- hexagonal osmium (Os) in P63/mmc, unsupported Ø 0.64 nm nanowire with [0001] axial orientation, made, 10 atoms per period: RPBE on rescaled r²SCAN geometries (remark: functionals differ widely on its moments) max. site magnetic moment 0.30 μB, minimum local magnetic moment (negative if antiparallel to the largest) -0.30 μB, sum of local magnetic moments per 10-atom cell 0.00 μB
- cubic iron (Fe) in Im-3m, cleavage fracture on a (110) plane decorated with Sb_Fe substitutional defects, Sb coverage 4.55 atoms nm⁻² or 1 per 4 primitive 1×1 cells, no net cell charge, cleavage through a 1.97 Å interlayer gap: PBEsol maximum local magnetic moment at a rigid opening of 2.2 Å 2.57 μB, largest magnetic moment on any atom after complete rigid separation 2.56 μB
- IrAl in Pm-3m, free-standing 3.14 nm thick (100) film, 21 atomic layers, both faces Al-terminated: PBEsol on rescaled r²SCAN geometries max. site magnetic moment 0.11 μB, minimum local magnetic moment (negative if antiparallel to the largest) 0.00 μB, sum of local magnetic moments per 21-atom cell 0.46 μB
- hexagonal cobalt (Co) in P63/mmc, self-supporting film (orientation (10-10), thickness 1.06 nm), 10 atomic layers, Co termination top and bottom, bulk-truncated d12 = 0.71 Å: RPBE on rescaled PBEsol geometries max. site magnetic moment 1.83 μB, minimum local magnetic moment (negative if antiparallel to the largest) 1.66 μB, sum of local magnetic moments per 10-atom cell 17.12 μB
- NbAs in I41md, free-standing 1.13 nm thick (112) film, 10 atomic layers, unlike faces with the top one Nb-terminated: RPBE on rescaled r²SCAN geometries (remark: functionals differ widely on its moments) max. site magnetic moment 0.74 μB, minimum local magnetic moment (negative if antiparallel to the largest) -0.02 μB, sum of local magnetic moments per 20-atom cell 1.88 μB
- Ru in P63/mmc, free-standing 0.99 nm diameter [0001] nanowire, 24 atoms per repeat: r2SCAN (remark: magnetic here, unlike the bulk, perhaps spuriously; functionals differ widely on its moments) max. site magnetic moment 1.28 μB, minimum local magnetic moment (negative if antiparallel to the largest) -1.28 μB, sum of local magnetic moments per 24-atom cell 0.00 μB
- cubic zirconium nitride (ZrN) in Fm-3m, unsupported Ø 0.81 nm nanowire with [110] axial orientation, made, 14 atoms/cell, cell formula Zr7N7: r2SCAN (remark: magnetic here, unlike the bulk, perhaps spuriously; a lower magnetic state may have been missed) max. site magnetic moment 0.43 μB, minimum local magnetic moment (negative if antiparallel to the largest) 0.00 μB, sum of local magnetic moments per 14-atom cell 1.15 μB
- tetragonal titanium aluminide (TiAl) in P4/mmm, unsupported Ø 0.78 nm nanowire with [001] axial orientation, made, indices of the four-atom cell, 12 atoms per repeat, as Al6Ti6: RPBE on rescaled r²SCAN geometries max. site magnetic moment 1.13 μB, minimum local magnetic moment (negative if antiparallel to the largest) -1.13 μB, sum of local magnetic moments per 12-atom cell 0.00 μB
- cubic iridium (Ir) in Fm-3m, self-supporting film (orientation (111), thickness 0.67 nm), slab of 3 atomic layers, ordered O adlayer (7.8 atoms/nm²) on the top surface: r2SCAN (remark: magnetic here, unlike the bulk, perhaps spuriously; functionals differ widely on its moments) max. site magnetic moment 0.24 μB, minimum local magnetic moment (negative if antiparallel to the largest) 0.02 μB, sum of local magnetic moments per 7-atom cell 0.72 μB
- cubic rhodium (Rh) in Fm-3m, self-supporting film (orientation (110), thickness 1.21 nm), 9-atomic-layer-thick film: RPBE on rescaled r²SCAN geometries (remark: functionals differ widely on its moments) max. site magnetic moment 0.00 μB
- CoSi in P213, free-standing 0.65 nm diameter [100] nanowire, 14 atoms per repeat, as Co7Si7: RPBE on rescaled r²SCAN geometries (remark: partly reconstructed from the ideal cut) max. site magnetic moment 1.32 μB, minimum local magnetic moment (negative if antiparallel to the largest) -0.02 μB, sum of local magnetic moments per 14-atom cell 4.75 μB
- cubic ruthenium aluminide (RuAl) in Pm-3m, self-supporting film (orientation (110), thickness 1.05 nm), 5-atomic-layer-thick film: PBEsol on rescaled r²SCAN geometries (remark: functionals differ widely on its moments) max. site magnetic moment 0.00 μB
- cubic copper (Cu) in Fm-3m, self-supporting film (orientation (111), thickness 0.62 nm), slab of 3 atomic layers, ordered O adlayer (9 atoms/nm²) on the top surface: r2SCAN (remark: magnetic here, unlike the bulk, perhaps spuriously; functionals differ widely on its moments) max. site magnetic moment 0.36 μB, minimum local magnetic moment (negative if antiparallel to the largest) 0.00 μB, sum of local magnetic moments per 7-atom cell 0.70 μB
- CoAl in Pm-3m, free-standing 1.74 nm diameter [100] nanowire, 60 atoms per repeat, as Al30Co30: RPBE on rescaled PBEsol geometries (remark: another spin state competes) max. site magnetic moment 1.51 μB, minimum local magnetic moment (negative if antiparallel to the largest) -1.51 μB, sum of local magnetic moments per 60-atom cell 0.00 μB
- cubic tungsten (W) in Im-3m, unsupported Ø 1.28 nm nanowire with [110] axial orientation, made, 36 atoms per period: RPBE on rescaled r²SCAN geometries max. site magnetic moment 0.07 μB, minimum local magnetic moment (negative if antiparallel to the largest) -0.01 μB, sum of local magnetic moments per 36-atom cell 0.44 μB
- hexagonal tantalum nitride (TaN) in P-6m2, unsupported Ø 0.43 nm nanowire with [2-1-10] axial orientation, made, 4 atoms/cell, cell formula Ta2N2: r2SCAN (remark: magnetic here, unlike the bulk, perhaps spuriously) max. site magnetic moment 0.17 μB, minimum local magnetic moment (negative if antiparallel to the largest) -0.13 μB, sum of local magnetic moments per 4-atom cell 0.02 μB
- RhAl in Pm-3m, free-standing 1.52 nm diameter [110] nanowire, 58 atoms per repeat, as Al29Rh29: PBEsol on rescaled r²SCAN geometries (remark: its moments gain little, and may vanish with more k-points) max. site magnetic moment 0.07 μB, minimum local magnetic moment (negative if antiparallel to the largest) 0.00 μB, sum of local magnetic moments per 58-atom cell 0.48 μB
- tetragonal niobium phosphide (NbP) in I41md, unsupported Ø 0.78 nm nanowire with [110] axial orientation, made, 14 atoms/cell, cell formula Nb7P7: r2SCAN (remark: magnetic here, unlike the bulk, perhaps spuriously) max. site magnetic moment 0.47 μB, minimum local magnetic moment (negative if antiparallel to the largest) -0.05 μB, sum of local magnetic moments per 14-atom cell 1.38 μB
- TaAs in I41md, free-standing 0.67 nm thick (112) film, 6 atomic layers, unlike faces with the top one Ta-terminated: RPBE on rescaled r²SCAN geometries (remark: functionals differ widely on its moments) max. site magnetic moment 0.30 μB, minimum local magnetic moment (negative if antiparallel to the largest) -0.24 μB, sum of local magnetic moments per 12-atom cell 0.14 μB
- hexagonal molybdenum phosphide (MoP) in P-6m2, unsupported Ø 1.56 nm nanowire with [0001] axial orientation, made, 42 atoms/cell, cell formula Mo21P21: PBEsol on rescaled r²SCAN geometries (remark: functionals differ widely on its moments; its moments gain little, and may vanish with more k-points) max. site magnetic moment 0.00 μB
- cubic cobalt disilicide (CoSi2) in Fm-3m, unsupported Ø 0.85 nm nanowire with [100] axial orientation, made, 24 atoms/cell, cell formula Co8Si16: RPBE on rescaled r²SCAN geometries (remark: functionals differ widely on its moments) max. site magnetic moment 0.69 μB, minimum local magnetic moment (negative if antiparallel to the largest) -0.54 μB, sum of local magnetic moments per 24-atom cell 0.09 μB